Computed values

| Crystal | Symmetry | Functional | Theoretical band gap Eg [eV] |
|---|---|---|---|
| Ti4W | P21/m | HISS | 0.0 |